amorphous oxide with a metal composition of In:Ga:Zn = 1:4:1, Zn atom (with a share of the trapped electrons; neighbours O at 1.99, 2.05, 2.15 and 2.20 Å; nearest metal Ga at 2.40 Å; 3.17 Å from the defect) at an O vacancy holding one H (charge -1; as H on metal; the missing O was bonded to 3 Ga; nearest metals Ga at 1.8 Å, Ga at 2.2 Å, Ga at 2.4 Å, Ga at 2.8 Å and Zn at 3.2 Å) | DFT-r2SCAN (remark: a learned potential made the glass; it may ionize in a larger cell; metals trap two of the electrons, and in HSE06 such forms are almost never as stable as charge +1) | gain of s electrons in the atom's sphere (relative to the same atom without the defect) 0.05
H in place of one Ni atom 1.7 Å below the Ni/Si-terminated NiSi(111) surface, axes b < a < c, H sits at the side of the vacancy, whose formation is included | BEEF-vdW on rescaled rev-vdW-DF2 geometries (remark: the same calculation in rev-vdW-DF2 missed its lab check on pure metals) | substitution energy (H taken from gaseous ½ H2, Ni returned to ferromagnetic solid Ni) 1.98 eV | segregation energy (from the like site 4.0 Å deep, negative if this site is favored) -0.63 eV
clean (110) surface of molybdenum, reaction SiH2(NEt2)2 → SiH(NEt2)2* + H* (SiH2(NEt2)2 = bis(diethylamino)silane) at a full inhibitor layer of aniline (bound by aniline → C6H6N* + ½ H2; 2.6 per nm²), less one molecule per cell,, 1.54 nm² supercell, gas pressure 10 Pa | transition-state theory on optB88-vdW//r2SCAN+rVV10 (remark: not checked against measurements; assumes that the H is carried off; with estimated vibrations) | log10 of the net rate per site in s⁻¹, ignoring competing reactions (150 °C) 4.3 | log10 of the net rate per site in s⁻¹, ignoring competing reactions (250 °C) 4.2 | log10 of the net rate per site in s⁻¹, ignoring competing reactions (350 °C) 4.2
thermal ALD of Ru on Ru(0001) from Ru(PhEt)(chd), then O2, then H2, doses: 10 Pa for 2 s then 100 Pa for 10 s then 100 Pa for 10 s, with 5 s purges, PhEt: ethylbenzene, chd: 1,3-cyclohexadiene | a mean-field microkinetic model on r2SCAN+rVV10//rev-vdW-DF2 (worse than guessing on published processes) (remark: this model missed its lab check; the model has no sink for the precursor's carbon, so any that stays limits growth; no growth of Ru, with solid RuO2 favoured; that may be false, as this functional puts deposition too far uphill) | net Ru growth per cycle (100 °C) 0.00 atoms/nm²
amorphous In-Ga-Zn oxide (In:Ga:Zn = 2:2:1), O atom (bonded to 4 In at 2.09 to 2.22 Å), defect-free, quenched sample 8 | LAK on r2SCAN geometries (remark: such values missed their lab check; a learned potential made the glass) | quadrupole coupling C_Q of ¹⁷O 1.17 MHz
α-quartz silica (space group #154), complex formed by a N-for-O substitution and an interstitial Cu atom, charge -1, spin 1/2, about C1 symmetry, nucleus: O with 2 Si at 1.60 to 1.65 Å, 3.37 Å from the atom with the most spin | r2SCAN on HSE06 geometries (remark: this charge is never the stable one; in a test radical the isotropic part was over 25% off the all-electron value) | isotropic ¹⁷O hyperfine coupling a -14.8 MHz | axial ¹⁷O hyperfine coupling b (A∥ = a + 2b) -2.87 MHz
Σ57 (445)[1-10] symmetric tilt grain boundary in fcc Cu | DFT-PBEsol (remark: the same calculation in r2SCAN missed its lab check; a lower structure may exist; may depend on the cell's size) | grain boundary energy 0.602 J/m²
single molybdenum adatom on suspended monolayer InSe without defects, adsorption geometry, 64-atom sheet under periodic boundary conditions | HSE06+rVV10 on r2SCAN+rVV10 geometries | highest filled level relative to the vacuum (on the atom's side) -4.27 eV | lowest empty level relative to the vacuum (on the atom's side) -3.91 eV